With r²SCAN+rVV10, we obtain for an antipolar Pbca ZrO2 (100) slab in vacuum (6 cation layers) (1 adsorbed H2O per face per 27 Å² surface unit cell, indices based on a 10.1 × 5.3 × 5.1 Å unit cell) (remark: this method missed its lab check; the bare film is only metastable) a mean H2O uptake energy per molecule, relative to the adsorbate-free film (negative if downhill) of -1.928 eV.
With r²SCAN on r²SCAN+rVV10 geometries, we obtain for a free-standing (011) film of 8 cation layers cut from polar orthorhombic (Pca21) HfO2 (polar axis c, with 1 H2O taken up on each face per 37 Å² cell) (remark: the same calculation in r2SCAN+rVV10 missed its lab check; includes the effect of the field from its faces' net charge; the bare film is only metastable; it may have no barrier to the lower form; only metastable) a mean H2O uptake energy per molecule, relative to the adsorbate-free film (negative if downhill) of -1.999 eV.
Calculations on a free-standing wurtzite (P6_3mc) ZnO(0001) slab with 6 cation layers (2×2 supercell, 1 O²⁻ per 36 Å² cell moved from the −P face to the +P face) with r²SCAN+rVV10 (remark: not checked against measurements; unsure, as the film's gap is nearly or fully closed in r2SCAN+rVV10; the bare film is only metastable) yield a ΔE per added surface charge pair vs. the bare slab (ΔE < 0 is favorable) of -0.958 eV.
With one-shot HSE06 on r²SCAN+rVV10 orbitals and geometries, we obtain for an unsupported (011) nanosheet comprising 8 cationic layers of orthorhombic Pca21-Hf0.5Zr0.5O2 ([001] polar axis, layer-by-layer Hf/Zr ordering, peroxide-type O adsorption on both faces (3 added O per face per 37 Å²)) (remark: not checked against measurements; includes the effect of the field from its faces' net charge; the bare film is only metastable) an adsorption energy per O atom as peroxide, relative to the bare film and O2 (negative if favorable) of 0.594 eV.